DFT-HSE06 gives the nitrogen–vacancy complex (N(O)–V(O)) in InGaZnO4 (IGZO) [P2/m, monoclinic] (cations ordered, energetically most favourable configuration at each charge) (remark: the pair may not be bound; the supercell may bias an open shell's anisotropy; not checked against measurements) a change in formation energy per unit tensile biaxial strain in the (001) plane for charge state +2 with the Fermi level at the valence band maximum of 80 meV/% and a strain derivative of the defect formation energy under uniaxial tension along [100], charge state +2, Fermi level at the VBM of 10 meV/%.
DFT-HSE06 predicts that the carbon–silicon complex (C(O)–Si(Hf)) in monoclinic hafnium oxide (ground-state configuration in each charge state) (remark: the supercell may bias an open shell's anisotropy; not checked against measurements) has a change in formation energy per unit tensile biaxial strain in the (001) plane for charge state +3 with the Fermi level at the valence band maximum of -47 meV/% and a strain derivative of the defect formation energy under uniaxial tension along [100], charge state +3, Fermi level at the VBM of -20 meV/%.
HSEsol gives an aluminum substitutional on silicon in alpha-quartz silica (ground-state configuration in each charge state) (remark: the supercell may bias an open shell's anisotropy; not checked against measurements) a strain derivative of the formation energy in charge state 0 under tensile biaxial strain in the (001) plane of -37 meV/%, a strain derivative of the defect formation energy for uniaxial stress along [100] (tensile strain positive), charge state 0, minimum over defect orientations of -21 meV/% and a rate of change of the formation energy with uniaxial-stress tensile strain along [100], q = 0, highest value over orientations of -6 meV/%.
DFT-HSE06 predicts that W on Al's site in α-Al2O3 [R-3c] (in its lowest form at each charge) (remark: the supercell may bias an open shell's anisotropy; not checked against measurements) has a change in formation energy per unit tensile biaxial strain in the (001) plane for charge state +1 with the Fermi level at the valence band maximum of -137 meV/%, a strain derivative of the defect formation energy for uniaxial stress along [100] (tensile strain positive), charge state +1, EF at the VBM, minimum over defect orientations of -60 meV/% and a max. dE_f/dε over orientations (uniaxial stress ∥ [100], tensile ε > 0, q = +1, EF = E_VBM) of -41 meV/%.
DFT-r2SCAN gives Ag on Zr's site in monoclinic ZrO2 [P21/c] (in its lowest form at each charge) (remark: the supercell may bias an open shell's anisotropy; not checked against measurements) a change in formation energy per unit tensile biaxial strain in the (001) plane for charge state -2 with the Fermi level at the valence band maximum of -212 meV/% and a strain derivative of the defect formation energy under uniaxial tension along [100], charge state -2, Fermi level at the VBM of -81 meV/%.